Calculated properties

formula; space group; functional; result
H6IrK2Tl; Fm-3m, No. 225; r²SCAN+rVV10; "pressure derivative of the average refractive index (dn/dP) 59.46 10⁻³ per GPa; highest photoelastic stress coefficient 52.76 per TPa; maximum acousto-optic figure of merit M_2 for longitudinal waves 262.51 10⁻¹⁵ s³/kg; max. Brillouin FOM (n⁷p²/ρv) 5984 10⁻⁹ m² s/kg"
Ca2Ga2Zn; Cmcm, No. 63; r2SCAN; "flat-surface solar absorptance 37 %; Q_LSP (−ε′/ε″) at 250 nm 0.43; reflectance R at λ = 250 nm 42 %; light transmittance τ_v of a layer of thickness 10 nm under daylight illumination 29 %; reflectivity difference ΔR between polarisations at λ = 250 nm 27 points"
CaGePt; I41md, No. 109; PBEsol, harmonic; "lowest non-acoustic phonon frequency at Γ using the PBEsol functional (negative values denote imaginary modes) 49 1/cm; PBEsol wavenumber of the highest mode at q = 0 with no LO-TO correction 260 1/cm; lowest phonon frequency at cell-doubling q-points (PBEsol, negative if imaginary) 33 1/cm; most negative phonon frequency (PBEsol, 0 if no imaginary modes) 0 1/cm; maximum phonon frequency (PBEsol) 260 1/cm; average phonon frequency (PBEsol) 138 1/cm"
Co2AlSi2; P-3m1; r²SCAN+rVV10; net spin moment 0.00 μB per atom